First-principles data

AlMgRhTi (F4̄3m, cubic)
functional: WC
cell volume per atom: 15.0 Å^3/atom

Ga₂In₂NSb₃ (P3m1, trigonal)
functional: r²SCAN
min. optical phonon freq. at Γ (imag. as negative): 28.86 1/cm

ordered Ga₀.₄Al₀.₆P (I4̄m2, tetragonal), in the unit cell of Ga₂Al₃As₅
functional: GGA-PBEsol
theoretical minimum vertical band gap: 1.437 eV

CNNb₂Ta₂ (Imm2, orthorhombic)
functional: HSE
N(E) within ~0.2 eV of E_F: 0.623 states/eV per atom